DFT results

1. ferroelectric orthorhombic (Pca2_1) Hf0.5Zr0.5O2(001) sandwiched between short-circuited Si-terminated CoSi2(001) electrodes, ordered-alloy film of 16 cation layers, fluorite-structure CoSi2 strained to the film lattice, monodomain with sharp interfaces, polarization relative to the cubic fluorite phase: PBEsol on r2SCAN+rVV10 geometries (remark: the same calculation in HSE06 missed its lab check; the electrode is strained by up to 5.1%) electron injection barrier at the electrode from which the polarization points away 1.29 eV, electron SBH at the interface on the head side of the polarization vector 1.27 eV, φBp at the interface where P points from the electrode into the film 2.73 eV, p-type Schottky barrier with polarisation pointing towards the interface 2.74 eV
2. Ti + Y system (two neutral atoms in free space), lowest-energy state found, classical scattering from the repulsive branch, as a function of c.m. collision energy: scalar-relativistic LDA (remark: not checked against measurements) MTCS at 100 eV 3.93 Å², MTCS at 300 eV 2.45 Å², MTCS at 1000 eV 1.30 Å², MTCS at 3000 eV 0.635 Å²
3. a-Ga-Zn-O (cation ratio Ga:Zn = 5:1), Ga atom (with a share of the trapped electrons; neighbours O at 1.89, 1.98 and 2.05 Å; nearest metal Ga at 2.48 Å; 1.66 Å from the defect) at an O vacancy holding one H (charge -1; as H on metal; the missing O was bonded to 3 Ga; nearest metals Ga at 1.5 Å, Ga at 1.7 Å, Ga at 2.1 Å, Ga at 3.2 Å and Ga at 3.4 Å): LAK ΔSCF on r2SCAN geometries (remark: not checked against measurements; a learned potential made the glass; metals trap two of the electrons, and in HSE06 such forms are almost never as stable as charge +1; without the cell's charged background, about 0.2 eV higher per unit of positive charge) Ga 2p BE shift vs. mean Ga BE of the defect-free film -0.69 eV
4. pristine anatase TiO2(101), ordered monolayer of the sulfonic acid C6H6O3S (R-SO3H → RSO3* + H*, R = phenyl, H* on a surface anion), grafting density 2.58 molecules/nm², 1 per simulation cell: optB88-vdW on rev-vdW-DF2 geometries (remark: not checked against measurements) average reaction energy per adsorbate (uncoated surface and gas as reference, negative = favourable) -2.23 eV
5. chlorine interstitial (Cl_i) in a-In-Ga-Zn-O with In:Ga:Zn = 1:2:1, charge -1, as a chloride ion, with Cl bonded to Zn at 2.27 Å, Zn at 2.67 Å: DFT-r2SCAN (remark: a learned potential made the glass) highest harmonic LVM wavenumber of the defect in a rigid host 282 cm-1, q_Bader of that Cl -0.69 e
6. free-standing (001) slab of monoclinic (P21/c) Hf0.5Zr0.5O2 with 6 cation layers, cations ordered in alternating Hf and Zr planes, 1 HCl per surface, in-plane cell area 27 Å²: HSE06 on r2SCAN+rVV10 geometries (remark: not checked against measurements; sensitive to the arrangement of H; the k-mesh can miss a band edge) ionization potential (IP) at the face with the higher vacuum level 8.36 eV, surface ionization potential on the side where the vacuum level lies lower 7.66 eV, electron affinity of the surface with the higher vacuum level 3.38 eV, electron affinity Eea of the termination with the lower vacuum energy 2.68 eV, computed electronic band gap (counting any surface states) 4.99 eV
7. Zn at the fcc Rh Σ5 (210)[001] symmetric tilt GB, solute concentration at the boundary of 1 atom/0.81 nm²: DFT-PBEsol (remark: only its sign in r2SCAN was checked against measurements) Δ(2γ_int) per solute atom in the Rice-Wang model, solute at its most stable site on either fracture surface (negative = embrittling) -0.78 eV
8. Cu3Al (Pmmn), Al antisite on the Cu site (Al_Cu), Wyckoff multiplicity 4, point symmetry m.., axes chosen so that b > a: r2SCAN + dilute-defect thermodynamics with r2SCAN vibrations (remark: not checked against measurements) lg cd at thermal equilibrium, 400 °C, stoichiometric material, cd per lattice site -3.2, base-10 logarithm of the equilibrium number of defects per lattice site at 400 °C in off-stoichiometric material with 0.2 at.% excess aluminum -2.8, base-10 logarithm of the equilibrium number of defects per lattice site at 400 °C in off-stoichiometric material with 0.2 at.% excess copper -3.6
9. Al(CH3)3Cl adsorbed on the Co(0001) surface: rev-vdW-DF2 (remark: a bond is so stretched that an adsorbate may be little more than its pieces; some starts fell apart, so it may be short-lived) net Bader charge of the adsorbate -0.24 e, adsorption-induced work function shift Δφ for a surface area of 0.85 nm² per adsorbate -0.68 eV, highest harmonic wavenumber of the adsorbate 3010 cm-1
10. amorphous carbon-doped silicon oxide (SiCOH) with a methyl/Si molar ratio of two thirds (represented by Si27C18O45H54), one He atom, site of lowest insertion energy in one supercell, nearest atom of the unperturbed glass 3 Å from its center, tightest contact He–H 3.01 Å: rev-vdW-DF2 on r2SCAN+rVV10 geometries (remark: not checked against measurements; the glass is a bond-switching model) solution energy (relative to the free gas, negative if bound) -0.06 eV
11. aqueous oxidation of the Si-B bond of Si(OH)3-BH3⁻ (a cluster model of boron-doped silicon) by peracetic acid, 3 additional explicit water molecules, 1 M etchant, single-step oxidation: ωB97M-V/SMD//B3LYP-D4 (remark: this method missed its lab check) gas-phase electronic contribution to the activation free energy at 25 °C -21.4 kJ mol⁻¹, continuum solvation contribution to the Gibbs energy of activation at 25 °C 68.4 kJ mol⁻¹, ΔZPE‡ at 25 °C 5.3 kJ mol⁻¹, thermal enthalpy part of the Gibbs energy barrier at 25 °C -0.4 kJ mol⁻¹, entropy correction (-TΔS) to the Gibbs activation energy at 25 °C 53.7 kJ mol⁻¹
12. Al(CH3CH(CH2)CH3)3Cl* → Al(CH3CH(CH2)CH3)3* + Cl* on the Al/Sc-terminated Al3Sc(111) surface: harmonic transition-state theory on rev-vdW-DF2 (remark: this method missed its lab check on barriers; only an estimate, as no saddle converged) log₁₀ of the forward rate constant kf (s⁻¹) at 200 °C 10.9, log₁₀ of the forward rate constant kf (s⁻¹) at 300 °C 11.3, log₁₀ of the forward rate constant kf (s⁻¹) at 400 °C 11.5, log10(k_rev/s⁻¹) at 300 °C, per site at unit coverages 7.1